DFT results

| Crystal | Symmetry | Case | Functional | Root-mean-square displacement of Te along one axis at 298 K by r2SCAN with dispersion forces [Å] |
|---|---|---|---|---|
| neodymium telluride (Nd3Te4) | I-43d | - | r2SCAN+rVV10, harmonic | 0.100 |
| pyrite-type osmium ditelluride | - | element: Te | r2SCAN+rVV10, harmonic | 0.056 |